Simulation summary

DFT (PBE) predicts that Ga2Al3P3As2 [Cm] (under biaxial strain of -4.5% in the (100) plane) has a maximum first-shell bond length around aluminum of 2.452 Å and an ε⊥ (normal to the (100) plane) of 3.054 %. GFN1-xTB (tight binding) gives AgCuCl2 [R-3m] an electron effective mass of 0.53 m_e.